Calculated properties

Q: What does r2SCAN+rVV10 give for the band of the O-H stretch of OH bonded to Zn (one mode per cell) at the reacting site before the step Zn-O-H* + Hf(NMe2)4 → Zn-O-Hf(NMe2)3* + HNMe2 (earlier: ZnMe2 binds at O-H and loses Me as CH4, then H2O replaces the grafted group's Me with OH, releasing CH4) on α-cristobalite SiO2(101) slab bearing 4.9 single silanols (≡Si-OH) per square nanometer of surface (1.6 nm² surface cell) (remark: not checked against measurements)?
A: The infrared intensity (per cell, field normal to the surface) is 4.0 km/mol.

Task: estimate the HSE06 hybrid DFT result for a gallium–boron defect pair (GaMg–BMg) in periclase (magnesia) (charge +1, spin 1/2, about Cs symmetry, nucleus: O with 5 Mg at 1.97 to 2.05 Å, 2.76 Å from the atom with the most spin) (remark: this charge is never the stable one).
Answer: net p spin on the atom (in its PAW sphere) 0.020 electrons

Q: What does LAK on r2SCAN geometries give for ZnO:As (P63mc, [As] = 1.2×10²¹ cm⁻³, 2.78% of Zn sites) (dopants neutral and periodically arranged, cell fixed at undoped r2SCAN, Wyckoff site symmetry m, no SOC) (remark: not checked against measurements; another form is close in energy, and other methods may prefer it)?
A: The band velocity relative to the undoped band's (corrected for the array's band folding, at the Fermi surface) is 0.92, the spectral weight kept by the unfolded band (at the Fermi surface) is 90 %, the share of the band on As (at the Fermi surface) is 2.3 % and the share of the band on the replaced atom before doping (at the Fermi surface) is 1.2 %.

Task: estimate the LAK on r2SCAN geometries result for a Zn atom (bonded to 4 O; 2.41 Å from the defect) at an O vacancy with one H 2.4 Å away (charge -1; as H on metal; the missing O was bonded to 1 In, 1 Ga and 2 Zn; the metals nearest to the vacant site are Zn at 1.5 Å, Zn at 1.6 Å, In at 2.0 Å, Ga at 3.0 Å and Ga at 3.6 Å) in a-In–Ga–Zn–O with cation ratio In:Ga:Zn = 1:1:2 (remark: such values missed their lab check; a learned potential made the glass; it may ionize in a larger cell; metals trap two of the electrons, and in HSE06 such forms are almost never as stable as charge +1; includes a lasting rearrangement of the glass).
Answer: quadrupole coupling C_Q of ⁶⁷Zn -20.4 MHz

Task: estimate the DFT (PBEsol) result for the band of the wag of H bonded to Ru and Si (the lower in wavenumber of 2 such; one mode per cell) at the reacting site before the step SiH3* → SiH2* + H* (earlier: SiH4 dissociates at its bond to H) on bare Ru(0001) (1.0 nm² cell) (remark: such values missed their lab check in r2SCAN+rVV10; other bonds also changed, which the equation doesn't show).
Answer: harmonic wavenumber 320 cm-1

Q: What does r2SCAN+rVV10//rev-vdW-DF2 give for H2O2* → OOH* + H* on Rh(111) precovered with 11.9 O/nm² (supercell area of 1.01 nm²) (remark: the same calculation in rev-vdW-DF2 missed its lab check on clean surfaces' barriers; the slab's lower magnetic state isn't used; the clean surface's value is doubtful)?
A: The energy of the transition state less that on the clean surface, both relative to the gas is 0.66 eV.

Task: estimate the harmonic transition-state theory on RPBE//rev-vdW-DF2 result for the reaction AlH3(N(CH3)3)* → AlH2(N(CH3)3)* + H* on Al/Ir-terminated IrAl(110) precovered with 6.8 Cl per nm² (1.02 nm² cell) (remark: the saddle has no imaginary mode on a rigid slab; any barrier to entering the layer is left out; may be too fast, as any rise to the separated fragments isn't counted).
Answer: log10 of the reaction probability per collision from the gas (300 °C, if the layer doesn't block it) 0.0

Q: What does HSE06 ΔSCF on r2SCAN+rVV10 geometries give for a C atom (in C6H18N3Si; bonded to 2 H and N, and to Si of the surface) of reacted SiH(NMe2)3 (split into C6H18N3Si (on N and Si) and H (on N)) on pristine (0001) facet of β-phase Si3N4 (θ = 0.67 nm⁻²) (remark: its lab check passed, but had no case like this; the surface is metastable, as it has a lower form; other products may be lower)?
A: The core-level C 1s binding energy (from the vacuum level of the adsorbate-free surface, calibrated to one measured line) is 290.34 eV.